| formula | space group | method | result |
|---|---|---|---|
| CaAg₂SnS₄ | I4̄2m, tetragonal | r2SCAN+rVV10 | valence-band hole effective mass within the ab plane 1.1 m_e; c-axis hole mass m_h,c 0.82 m_e |
| C₁₂H₁₆N₃O₂ | C2/c, monoclinic | r2SCAN+rVV10 | number of electrons in occupied 2p states per C atom 2.8; band center ε_2p − E_VBM of occupied C states -5.83 eV; number of electrons in occupied 1s states per H atom 0.6; band center ε_1s − E_VBM of occupied H states -5.90 eV; number of electrons in occupied 2p states per O atom 4.5; band center ε_2p − E_VBM of occupied O states -4.01 eV |
| Sr₂Rh₄InGa₃ | P4̄m2, tetragonal | r2SCAN | V_zz at the Sr nucleus 0.50 ×10²¹ V/m²; η_Q(Sr) 0.12; Sr quadrupolar coupling constant C_Q (absolute value) 3.66 MHz; Sr NQR frequency ν_NQR (highest line) 0.608 MHz; V_zz at the In nucleus -2.19 ×10²¹ V/m²; η_Q(In) 0.00 |
| BiAlIrO₆ | P3̄1c, trigonal | r2SCAN | ΔE_f -1.60 eV per atom |